compound	space group	case	functional	remark	result
corundum (Al2O3)	-	Ag_i defect, total magnetic moment 0 μB for q = +1 and 1 μB for q = 0	HISS	the same atoms are lower as another defect; one charge is never the lowest (negative U); such values missed their lab check	Franck-Condon photoionization energy for electron release from charge 0 3.49 eV; vertical PL energy, valence band hole captured by the defect at q = 0 5.96 eV
gas-phase dissociative electron attachment e⁻ + AsMe2(NEt2) → AsMe(NEt2)⁻ + CH3	-	-	B2GP-PLYP-D3(BJ)//ωB97X-D3(BJ)	not checked against measurements	thermochemical threshold at 0 K 1.85 eV
reaction Ru(cymene)(tmm)* → Ru(cymene)* + tmm* on Ru(0001) precovered with 5.0 H per nm²	-	1.59 nm² cell, cymene: p-cymene, tmm: trimethylenemethane	r2SCAN+rVV10//rev-vdW-DF2	the same calculation in rev-vdW-DF2 missed its lab check on clean surfaces' barriers; the search may have missed a lower arrangement of the layer; the clean surface's value is doubtful; DFT didn't follow the whole path; it binds differently on the clean surface	ΔETS relative to the clean surface (gas-phase reference for both) -0.15 eV
a-SiO2 with 4.1 surface OH sites per nm²	-	band of the Si-O stretch of OH bonded to Si (mixed with the motion of the slab's own bonds; the lower in wavenumber of 2 such; one mode per cell) at the reacting site before the step O-H* + O-HfI3* → (O)2HfI2* + HI (earlier: HfI4 binds at O-H and loses I as HI), supercell cross-section 1.5 nm²	PBEsol	not checked against measurements; one small patch, and a learned potential made the glass; rough, from few k-points	infrared intensity per cell, sum of the two in-plane polarizations 170 km/mol
a-In-Zn-O (cation ratio In:Zn = 1:3)	-	O atom (bonded to 1 In and 3 Zn; 3.49 Å from the defect) at an O vacancy holding one H (charge -1; as H on metal; the missing O was bonded to 1 In and 3 Zn; nearest metals Zn at 1.5 Å, Zn at 1.9 Å, In at 2.2 Å, Zn at 2.7 Å and Zn at 2.9 Å)	LAK on r2SCAN geometries	such values missed their lab check; a learned potential made the glass; it may ionize in a larger cell; metals trap two of the electrons, and in HSE06 such forms are almost never as stable as charge +1	¹⁷O NMR quadrupolar coupling parameter C_Q 1.08 MHz
non-crystalline ZrF4	-	ligand transfer F* + Si(CH3)4 → CH3* + SiF(CH3)3, which hands CH3 to a top Zr atom (originally bonded to 6 F), 1.39 nm^2 surface supercell	ωB97M-V//r2SCAN+rVV10	r2SCAN+rVV10 missed its lab check on barriers; one site of one small amorphous model	forward activation barrier starting from the adsorbed reactant 1.57 eV; ΔETS (relative to the separated reactants) 1.08 eV; reverse activation energy from the adsorbed products 1.28 eV; overall barrier including desorption (largest rise from any state to a later one) 1.57 eV
TiSi2	Cmcm	dissolved Ag, rich limits set by the pure elements or spontaneous vacancies, ignoring other compounds	optB86b-vdW on r2SCAN geometries	the same calculation in r2SCAN missed its lab check; this route is in doubt	activation energy for Ti-vacancy-mediated diffusion at equilibrium under Ti-rich conditions, referenced to the most stable site 11.12 eV; activation energy for Ti-vacancy-mediated diffusion at equilibrium under Si-rich conditions, referenced to the most stable site 6.88 eV
extra hydrogen atom in an interstitial position near the boundary between Al2O3 (amorphous) and MoS2 (monolayer)	-	5.7 Å into the amorphous Al2O3 from interface 2, bonded to 1 O at charge +1, bonded to 2 Al at charge -1, Fermi level at the VBM of monolayer MoS2, against H2 molecules	r2SCAN+rVV10	one site in one model; not checked against measurements	formation energy of the 0 charge state 2.10 eV; formation energy of the -1 charge state 2.24 eV